DFT results

Within PET-OMat-S (machine-learned potential), monoclinic Fe2Pd4S3Se [Cm] is found to have a G_Hill of 43.82 GPa, a VRH-averaged elastic modulus E of 116.6 GPa, a largest normal-mode wavenumber at the simulation cell's Brillouin-zone center of 404.5 cm-1, an energy of mixing ΔE_mix (reference states: FePd2Se2 and FePd2S2, both in space group Ibam) of 1.896 meV/atom, a Poisson's ratio νH in the Hill approximation of 0.331 and a polycrystalline longitudinal sound velocity of 4.682 km s⁻¹.
Within MACE-MPA-0 (machine-learned potential), Pd2Cu7 [P-31m] is found to have a G_Hill of 53.26 GPa, a VRH-averaged elastic modulus E of 142.3 GPa, a c11 of 227.7 GPa, a c12 of 110.5 GPa, a c13 of 92.31 GPa and a c33 of 253.4 GPa.
cubic NiY2Zn [Fm-3m] was studied in SevenNet-l3i5 (machine-learned potential), where its G_Hill equals 18.03 GPa, its VRH-averaged elastic modulus E equals 49.42 GPa, its c11 equals 92.07 GPa, its c12 equals 49.37 GPa, its c44 equals 16.10 GPa and its Poisson's ratio νH in the Hill approximation equals 0.370.
Within EAM (force field), tetragonal Ag5Pt3 [P4/mmm] is found to have a G_Hill of 39.80 GPa, a VRH-averaged elastic modulus E of 108.2 GPa, a c11 of 222.5 GPa, a c12 of 88.43 GPa, a c13 of 106.3 GPa and a c33 of 135.2 GPa.